Simulation summary

formula, space group, system, experiment, method, remark, result
cubic Laves phase HfMo2, -, -, "HfMo2 (hP24 (Ni2Mn type), P63/mmc): superconducting temperature 0.05 K", DFT-r2SCAN, -, electron-phonon coupling parameter λep 0.28; proportion of the total e-ph coupling strength λ carried by the three lowest-lying branches 19 %; superconducting transition temperature 0.00 K; Tc^aniso 0.00 K; electronic specific heat coefficient γ including electron-phonon enhancement 4.3 mJ/(K² mol of formula units); total density of states at EF (spin up + spin down) 0.47 per eV per atom
Mg6ZnVO8, "P4/mmm, tetragonal", -, -, r2SCAN+U, -, average vibrational frequency of the magnesium atoms 340 cm^-1; average vibrational frequency of the zinc atoms 182 cm^-1; average vibrational frequency of the vanadium atoms 291 cm^-1; average vibrational frequency of the oxygen atoms 435 cm^-1
D022 tantalum trialuminide, -, -, -, DFT-r2SCAN, -, rms vibrational amplitude of tantalum in the c direction at 298 K 0.050 angstrom; rms thermal displacement of Ta atoms normal to the c axis at 298 K 0.051 angstrom; rms vibrational amplitude of aluminum in the c direction at 298 K 0.077 angstrom; rms thermal displacement of Al atoms normal to the c axis at 298 K 0.067 angstrom
LiH2C5O4, "P-1, triclinic", -, -, DFT-r2SCAN, -, average vibrational frequency of the lithium atoms 418 cm^-1; average vibrational frequency of the hydrogen atoms 1657 cm^-1; average vibrational frequency of the carbon atoms 922 cm^-1; average vibrational frequency of the oxygen atoms 514 cm^-1
Sr3CaMnO6, R-3c, -, -, r2SCAN+U, -, rms vibrational amplitude of strontium along a single axis at T = 0 K 0.038 angstrom; rms vibrational amplitude of calcium along a single axis at T = 0 K 0.044 angstrom; rms vibrational amplitude of manganese along a single axis at T = 0 K 0.035 angstrom; rms vibrational amplitude of oxygen along a single axis at T = 0 K 0.056 angstrom
BaSr2CaTe4, "P2/m, monoclinic", -, -, r2SCAN+rVV10, -, rms vibrational amplitude of barium along a single axis at T = 0 K 0.040 angstrom; rms vibrational amplitude of strontium along a single axis at T = 0 K 0.046 angstrom; rms vibrational amplitude of calcium along a single axis at T = 0 K 0.059 angstrom; rms vibrational amplitude of tellurium along a single axis at T = 0 K 0.042 angstrom
SrLaMgTaO6, "Pc, monoclinic", -, -, DFT-r2SCAN, -, stiffness coefficient c46 1.9 GPa
Na2Cu2Si4O11, P-1, at 600 K, -, DFT-r2SCAN, -, phononic part of the thermal conductivity 1.8 W/m·K; κ_lat without phonon-isotope scattering 1.8 W/m·K; κph with boundary scattering for 100 nm grains 1.7 W/m·K; thermal diffusivity of the lattice 0.68 mm²/s; isochoric volumetric heat capacity 2.63 MJ/(m³ K); heat-capacity-weighted anharmonic phonon linewidth as a percentage of frequency 7.2
α-lithium hexafluoroaluminate, -, -, -, DFT-r2SCAN, -, lattice vibrational free energy at 50 K 65 meV per atom; lattice vibrational free energy at 100 K 64 meV per atom; lattice vibrational free energy at 200 K 56 meV per atom; lattice vibrational free energy at 298 K 42 meV per atom; lattice vibrational free energy at 600 K -41 meV per atom; lattice vibrational free energy at 1000 K -206 meV per atom
β-tin monosulfide, -, -, -, r2SCAN+SOC, "The undoped crystal's own electrons and holes change the coefficient by 10 μV/K or more up to 10¹⁸ per cm³ at 600 K and up to 10¹⁹ at 900 K, and the second set's often at heavier doping and lower temperature too. Those values hang on the gap, and on giving electrons and holes the same relaxation time. r2SCAN usually makes a gap too narrow. HSE06 gives these bands a gap of 0.55 eV", Seebeck coefficient S of the undoped material at 300 K 190 μV K⁻¹; Seebeck coefficient S of the undoped material at 600 K 99 μV K⁻¹; Seebeck coefficient S of the undoped material at 900 K 59 μV K⁻¹
Ba(OH)I·4H2O, "P-1, triclinic", -, -, r2SCAN+rVV10, without LO-TO splitting, maximum zone-center phonon frequency (no LO-TO splitting) 3697 cm^-1
lithium tungstate(IV), -, T = 300 K, -, DFT-r2SCAN, -, 50% thermal conductivity accumulation frequency at 100 nm grain size 66 cm^-1; 90% thermal conductivity accumulation frequency at 100 nm grain size 283 cm^-1